First-principles data

Task: estimate the DFT (PBE) result for chalcopyrite CuAlS2(110) in I-42d (thickness t = 5.7 Å).
Answer: avg. NN distance rNN 2.237 Å, slab thickness between the outermost nuclei 4.400 Å and shortest nearest-neighbor distance 2.184 Å